First-principles data

| crystal | symmetry | theory | net spin moment [Bohr magnetons per atom] |
|---|---|---|---|
| cubic manganese copper germanide MnCuGe | F-43m, #216 | DFT (r2SCAN) | 1.33 |
| Cu2Ni4Se5 | P63/mmc | r²SCAN+rVV10 | 0.00 |
| orthorhombic cadmium iron indium oxide CdFeInO4 | Imma, #74 | r²SCAN+U | 0.00 |
| YFe5O8 | F-43m | DFT (r2SCAN) | 0.95 |
| HfFeSi3 | P63/mmc | DFT (r2SCAN) | 0.00 |
| orthorhombic Sr2AlSbO5 | Pca21, #29 | DFT (r2SCAN) | 0.00 |
| monoclinic MgB13H11 | C2/m, #12 | DFT (r2SCAN) | 0.00 |
| triclinic cobalt niobium fluoride CoNbF6 | P-1, #2 | r²SCAN+U | 0.00 |